DFT results

crystal	space group	functional	result
tetragonal ZrLi2F6	P4_2/mnm	r2SCAN meta-GGA	magnetization M 0.00 μ_B/atom
cubic Cd4Zr3Sc	Im-3m	r2SCAN meta-GGA	theoretical density 7.37 g/cc; ΔE vs. competing phases 40 meV atom⁻¹; cohesive energy per atom 3.32 eV per atom; DOS at EF 0.47 per eV per atom
hexagonal Al2Zn3PdMg3	P-62m	r2SCAN meta-GGA	ΔEf -0.17 eV per atom
orthorhombic Y2BaO4	Pnma	r2SCAN meta-GGA	mean atomic volume 15.6 Å^3/atom